{"formula": "glassy Ga2O3", "case": "O atom (neighbours Ga at 1.82 Å (which has 4 O), Ga at 1.92 Å (5 O), Ga at 1.98 Å (4 O); 2.71 Å from the defect) at an O vacancy holding one H (charge +1; as H on metal; the missing O was bonded to 3 Ga; nearest metals Ga at 1.8 Å, Ga at 2.0 Å, Ga at 2.9 Å, Ga at 3.0 Å and Ga at 3.4 Å)", "xc": "HSE06 on r2SCAN geometries", "remark": "such values missed their lab check; a learned potential made the glass", "¹⁷O QCC (C_Q) [MHz]": 5.81, "electric-field-gradient (EFG) asymmetry η": 0.77}
{"formula": "amorphous In-Ga-Zn oxide (In:Ga:Zn = 2:1:1)", "case": "O atom (bonded to 3 In and 1 Ga; 3.88 Å from the defect) at interstitial H (charge +1; as a hydroxyl; nearest metals Ga at 2.5 Å, In at 2.6 Å, In at 2.6 Å, Zn at 2.8 Å and In at 2.9 Å)", "xc": "HSE06 on r2SCAN geometries", "remark": "such values missed their lab check; a learned potential made the glass", "¹⁷O QCC (C_Q) [MHz]": 2.95}